Ga2Ag2Ba (I4/mmm) by SevenNet-l3i5 (machine-learned potential) (remark: doubtful: it relaxed to a cell whose proportions differ from the given one's by over 8%) -> ΔE_f -0.34 eV atom⁻¹
Ni2Nb3 (I4/mmm) by hybrid DFT (HSE06) -> ΔE_f -0.08 eV atom⁻¹
InGa2P2Sb (Cm) by SCAN+rVV10 -> ΔE_f -0.27 eV atom⁻¹
ZrZn2O4 (C2/m) by SCAN+rVV10 (remark: doubtful: it includes the strain energy of another functional's geometry) -> ΔE_f -2.53 eV atom⁻¹
SnAu2MgBa (I-4m2) by hybrid DFT (HSE06) -> ΔE_f -0.63 eV atom⁻¹
GaHgS2 (I4/mcm) by hybrid DFT (HSE06) -> ΔE_f -0.43 eV atom⁻¹
α-rubidium azide by DFT (LDA) (remark: doubtful: it includes the strain energy of another functional's geometry) -> ΔE_f -0.40 eV atom⁻¹ [measured: formation enthalpy = -0.29 kJ/mol]
BaSbO2Cl (Cmcm) by DFT-PBEsol -> ΔE_f -2.17 eV atom⁻¹